Task: estimate the HSEsol result for a (11$\bar{2}$0)-oriented film of PdAgSn$_{2}$ (~10 Å thick, outermost Sn replaced by Ga).
Answer: calculated energy gap 0.0 eV